GGA-PBEsol gives YTeBr (space group P4/nmm) a m_e* of 0.39 mₑ. PET-OMat-S (machine-learned potential) predicts that Na3Ag3Sb2 (space group R-3m) (remark: without LO-TO splitting) has an ω_max(Γ) of 205 1/cm. PET-OMAD-S+D3(BJ) (machine-learned potential) predicts that RbMgCl3 (space group Pm-3m) (biaxial ε_∥ = -0.5%, (110) plane) has a minimum optical phonon frequency ω_min at the Γ point (imaginary modes negative) of 73.36 1/cm. RS-DDH gives Mg2HgZn2Te5 (space group R3m) a calculated electronic band gap of 1.50 eV.